Computed values

Ag₂CdGeTe₄ [I4̄]
functional: a fit to the RPA's screening (on r²SCAN's bands)
inverse range of the screening: 1.13 Å⁻¹

FeSi4P4 [P1]
functional: r2SCAN
net magnetic moment: 0.00 μB per atom

Bi₂O₂(C₄O₄) [C2/m]
functional: HSE06
theoretical least direct gap: 3.40 eV

sulvanite-type copper vanadium telluride [P4̄3m], temperature: 300, mass of: V, mass: 180.9
functional: Boltzmann equation in r²SCAN, with V's mass set to 180.9
mean lattice thermal conductivity at 300 K by the Boltzmann equation in r2SCAN, with one element's mass changed: 5.70 W/(m K)
lattice thermal conductivity in its best direction at 300 K by the Boltzmann equation in r2SCAN, with one element's mass changed: 5.70 W/(m K)
lattice thermal conductivity in its worst direction at 300 K by the Boltzmann equation in r2SCAN, with one element's mass changed: 5.70 W/(m K)
ratio of the best direction's lattice thermal conductivity to the worst's at 300 K by the Boltzmann equation in r2SCAN, with one element's mass changed: 1.00
mean lattice thermal conductivity with one isotope of each element at 300 K by the Boltzmann equation in r2SCAN, with one element's mass changed: 5.76 W/(m K)
mean width of the phonons, as a share of their frequency, at 300 K by the Boltzmann equation in r2SCAN, with one element's mass changed: 1.11 %

Mn₃Rh₁₃(110) surface [Im3̄m]
functional: r2SCAN
surface energy: 2.38 J/m²

Sr₃Pd₂P₃(001) surface [Cmcm]
functional: r2SCAN
surface energy: 0.77 J/m²

GaAlAsP [R3m]
functional: r2SCAN
lattice thermal conductivity in its best direction at 300 K by the Boltzmann equation in r2SCAN: 51.58 W/(m K)

grossite monocalcium dialuminate(100) surface
functional: r2SCAN
ionization potential: 7.29 eV

CuIn2Se4 [Fd-3m]
functional: r²SCAN+rVV10, for the best-conducting or the mean polarisation
energy of the lowest plasmon for the best-conducting or the mean polarisation: 1.41 eV

BaMg₄Si₂(041) surface [Cmmm]
functional: r2SCAN
surface energy: 0.66 J/m²

Ba₂NiSi₃ [P6̄2m]
functional: phonons alone in PBEsol, at 300 K
mean free path of electrons at 300 K: 3.9 nm

La₄As₂O₉ [P1]
functional: r²SCANh
net magnetic moment: 0.00 μB per atom